Computed values

rutile GeO2 (P42/mnm), +2.25% shear strain between [110] and [001] | HSE06@PBE | computed minimum direct band gap 3.428 eV; vs experimental value: unstrained GeO2 (rutile, P42/mnm): optical gap 5.35 eV (direct-allowed transition)
InAl2Sb3 (I-4m2) | PBEsol | computed minimum direct band gap 0.768 eV